Simulation summary

rev-vdW-DF2 gives NaCu2S2 in Pnnm an atomic volume of 18.2 Å³ per atom. DFT (r2SCAN) predicts that ScGeSi in Cmcm has an enthalpy of formation of -0.55 eV per atom.